Calculated properties

[WC] BaMg3Te4 (space group Pm-3m) (remark: doubtful: it includes the strain energy of another functional's geometry): energy of mixing from BaTe and MgTe in the Fm-3m structure = 216.7 meV/atom